Computed values

LuSBr (Pmmn)
functional: HSE06+D3
computed E_g^dir: 3.75 eV
crystal density: 5.90 g/cc
energy above the convex hull of competing phases: 1 meV/atom
lab value: density = 5.67 g/cm³ (FeOCl type, X-ray density)